First-principles data

| Crystal | Space group | Case | Method | Remark | ΔH<sub>f</sub> [eV/atom] |
|---|---|---|---|---|---|
| Dy<sub>17</sub>La<sub>2</sub>Cr<sub>4</sub> | I-42m, no. 121 | - | PBE | - | 0.25 |
| MnFePt<sub>2</sub> | Pmmm, no. 47 | - | PW91 | - | -0.41 |
| Mg2SnPCl3 | P4/mmm, tetragonal | - | LDA | - | -1.17 |
| Ga6AsSb5 | Cm | - | MACE-MPA-0 (machine-learned potential) | - | -0.18 |
| KSnAs | P6<sub>3</sub>mc, no. 186 | - | PBEsol | - | -0.39 |
| Hf<sub>2</sub>Ga<sub>6</sub>C | Fm-3m, no. 225 | - | PBEsol | - | 0.17 |
| In<sub>2</sub>GaAlSe<sub>6</sub> | Cm, no. 8 | - | LDA | - | -0.56 |
| ScAlO<sub>3</sub> | R32, no. 155 | - | SevenNet-l3i5 (machine-learned potential) | - | -3.19 |
| SnWTe4 | P-6m2 | - | rev-vdW-DF2 | - | 0.03 |
| NaAu<sub>3</sub>S<sub>2</sub> | C2/m, no. 12 | - | PBE | - | -0.25 |
| Ba<sub>2</sub>SrHf<sub>3</sub>O<sub>9</sub> | P-3m1, no. 164 | - | SevenNet-l3i5 (machine-learned potential) | - | -3.38 |
| Al<sub>6</sub>N<sub>5</sub>Sb | Cm, no. 8 | - | LAK | doubtful: it includes the strain energy of another functional's geometry | -0.87 |
| CuAuRe<sub>2</sub>O<sub>8</sub> | I-4, no. 82 | - | PBEsol | - | -1.09 |
| NiCu3Al | R3m | - | PBE | - | -0.01 |
| HfZr<sub>2</sub>SnS<sub>8</sub> | I-4, no. 82 | - | r2SCAN | doubtful: it includes the strain energy of another functional's geometry | -1.31 |
| SrCaZr2O6 | Imm2 | - | LDA | - | -3.71 |
| Ta<sub>2</sub>NbN<sub>3</sub> | P-6m2, no. 187 | - | PET-MAD-S 1.6 (machine-learned potential) | - | -1.36 |
| La<sub>2</sub>MnTiO<sub>6</sub> | P4/mmm, no. 123 | - | PBEsol | - | -3.03 |
| Pb2SnTiO6 | P4mm | - | r2SCAN | doubtful: it includes the strain energy of another functional's geometry | -2.10 |
| AlBAs<sub>2</sub> | Pmma, no. 51 | - | PET-OMAD-S (machine-learned potential) | doubtful: it includes the strain energy of another functional's geometry | 0.43 |
| Ga3TeSeS | - | 2D slab | LDA | - | -0.47 |
| ordered InSe<sub>0.5</sub>S<sub>0.5</sub> | R3m, no. 160 | - | PBE+D3 | - | -0.59 |
| TlRbAu<sub>2</sub>O<sub>4</sub> | Amm2, no. 38 | - | MACE-MPA-0+D3(BJ) (machine-learned potential) | doubtful: it relaxed to a cell whose proportions differ from the given one's by over 8% | -0.67 |
| ZrMoN<sub>2</sub> | P4/mmm, no. 123 | - | MACE-MPA-0 (machine-learned potential) | - | -0.97 |